DFT results

[r2SCAN] Mo (Im-3m), cleavage through a sheet of Mg on Mo sites in the (100) plane, 2.52 Mg per nm² or 1 per 4 primitive cells of the plane, neutral cell, cut between atomic planes 1.58 Å apart (remark: not checked against measurements; r2SCAN probably overstates the clean faces' magnetism): change in the work of rigid separation from the pure host value, per magnesium atom = -2.39 eV, ideal cleavage strength (rigid separation) = 38.2 GPa, change in peak cohesive stress (σ_max − σ_max,pure)/σ_max,pure = -10.8 %